Ga$_{3}$InTe$_{2}$Se$_{2}$ (P3m1, No. 156)
functional: PBE+D3(BJ)
bulk modulus B$_{0}$: 28 GPa